Compound & System & Functional & Mean distance from C to 3 Si neighbours (for the defect's C) [Å] \\
\hline
alpha-quartz SiO2 & carbon atom occupying an oxygen lattice site, defect charge -2, C1 point symmetry & RPBE at r2SCAN's lattice & 1.767 \\